formula; space group; case; method; remark; result
Br5SbSr4; #12; -; r²SCAN; -; "lattice constant a 19.62 Å; lattice constant b 4.648 Å; lattice constant c 8.942 Å; density 3.744 g/cm³; mean distance to the nearest neighbour 3.126 Å; β of the conventional cell 108.6 °"
Fr2MgS2; Ibam; neutral Fr vacancy, 30-atom cell; r²SCAN0; -; theoretical gap between filled and empty levels 0.000 eV
BaZnP; -; (010) film, about 12 Å thick (on the ordered crystal's own axes); GGA-PBEsol; -; ionization energy 2.98 eV
BaPdGe; P213; (001) surface, 13.5 Å film; HISS; -; work function 2.97 eV
Cr2P4RhRu; #6; -; MACE-MPA-0 (machine-learned potential); not the ground state; elastic Debye temperature 501.1 K
AuPdZr4; #123; (110) surface plane, d_slab = 9.3 Å; vdW-DF3-opt2; doubtful: it includes the strain energy of another functional's geometry; surface energy 1.95 J/m²
ordered Ge0.75Si0.25; #25; (010) surface plane, hydrogen-terminated film, 19.5 Å thick; vdW-DF3-opt2; -; ionization energy 4.36 eV
AlBaCu2; #194; (10-10) surface plane, d_slab = 7.4 Å; r²SCAN+SOC; -; work function 3.01 eV
Br6Li2MnTl; #2; -; r²SCAN+rVV10; -; largest spin moment on one atom 3.939 μB
GeHgSe; #11; (010) surface plane, d_slab = 5.9 Å; HISS+SOC; -; theoretical smallest direct gap 1.555 eV
HfAlC2; P4/mmm; (110) surface, 6.8 Å film; GGA-PBEsol; -; work function 4.41 eV
InNp2Pd2; #127; Sn on the In site, on 1 of 6 sublattice sites; GGA-PBEsol; not the ground state; substitution energy -0.50 eV
Co8Rh; #139; -; GGA-PBEsol; -; "transverse speed of sound in a polycrystal 3.445 km/s; elastic Debye temperature 516.9 K"
Sc3Se; #63; (001) surface plane, d_slab = 4.2 Å; HSE; -; theoretical band gap 0.00 eV
Ba2BiCu3O6; #123; neutral vacant Cu site (10-fold site), 48-atom cell, μi = μi(pure element); r²SCAN+SOC; doubtful: it includes the strain energy of another functional's geometry; formation energy 1.93 eV
VMo2CrO6; R3; Mn substituting for Cr, 1 in 4; r²SCAN; doubtful; "net spin moment of the cell 3 μB; largest spin moment on one atom 2.163 μB"
tetragonal zircon BVO; #141; -; GGA-PBEsol; -; formation energy -2.02 eV per atom
CaZnO2; P3121; (10-10) surface, 11.0 Å film; EV93; -; electron affinity 2.08 eV
FMg2N; #227; -; SCAN+rVV10; -; median energy of the optical transitions 8.509 eV
K2AgVCl6; P-3m1; -; r²SCAN; -; volume 27.5 Å³ per atom
AlN5PSc2Y3; #1; intermediate pair configuration; HSE; doubtful: it includes the strain energy of another functional's geometry; interaction energy of the pair (negative for attraction) 0.210 eV
Bi8Ni3PdPt4; #164; -; PET-OMat-S (machine-learned potential); -; volume 22.1 Å³ per atom
Ir3Mn; #221; (111) surface plane, d_slab = 4.4 Å; r²SCAN+rVV10; doubtful: it includes the strain energy of another functional's geometry; surface energy 2.58 J/m²
ordered InP0.25As0.75; #8; (010) surface plane, d_slab = 10.7 Å; LDA; -; ionization energy 5.05 eV